We ran LDA on K1 La1 Nb1 O6 Zr1 (space group F-43m) (at 2.5 GPa) and found that its average volume per atom is 12.9 A^3/atom.
We ran WC on Cd1 S2 Se2 Zn3 (space group P3m1) (-3.6% biaxial strain in (0001), no Poisson relaxation) and found that its average electron effective mass is 0.12 m_0.
We ran PBE on Cr1 Fe1 Ni2 (space group Pmmm) (-1.6% biaxial strain parallel to (001)) and found that its a-axis lattice constant is 2.473 Å, its b-axis length is 3.578 Å, its unit-cell parameter c is 5.012 Å, its density ρ is 8.434 g/cm³, its average nearest-neighbor distance is 2.473 Å and its minimum distance from Ni to its nearest neighbors is 2.473 Å.
We ran PBE on Dy2 Fe1 Sn3 (space group P63/mmc) and found that its a-axis lattice constant is 6.045 Å and its unit-cell parameter c is 8.783 Å.